OH-terminated amorphous SiO2 (4.1 OH nm⁻²), reaction O-H* + Ru(EtCp)2 → O-Ru(EtCp)* + EtCpH (Ru(EtCp)2 = bis(ethylcyclopentadienyl)ruthenium) at a full inhibitor layer of tris(dimethylamino)(methyl)silane (bound by SiMe(NMe2)3 + H* → SiC5H15N2* + C2H7N; 1.4 per nm²), less one molecule per cell,, A = 1.45 nm², P = 10 Pa
functional: transition-state theory on HSE06-D3(BJ)//r²SCAN+rVV10
remark: not checked against measurements; one patch of a glass that a learned potential made; the slab has a lower form; with estimated vibrations
log10 of the first-order rate constant for desorption of the gaseous product in s⁻¹ at 250 °C: 2.0
decadic logarithm of the reaction probability per incident molecule at 250 °C: -16.0

bare amorphous HfO2 surface, reaction [C2H6N]* + Ru(tmm)(CO)3 → [C2H6N]Ru(tmm)(CO)2* + CO (Ru(tmm)(CO)3 = tricarbonyl(trimethylenemethane)ruthenium) at a full inhibitor layer of (dimethylamino)trimethylsilane (bound by SiMe3(NMe2) → SiC3H9* + C2H6N*; 0.8 per nm²), A = 1.19 nm², P = 10 Pa
functional: transition-state theory on HSE06-D3(BJ)//r²SCAN+rVV10
remark: not checked against measurements; an unconfirmed saddle; one patch of a glass that a learned potential made; with estimated vibrations
lg(r_net / s⁻¹) per site, competing pathways excluded, T = 150 °C: -16.0
lg(r_net / s⁻¹) per site, competing pathways excluded, T = 250 °C: -13.1
lg(r_net / s⁻¹) per site, competing pathways excluded, T = 350 °C: -11.1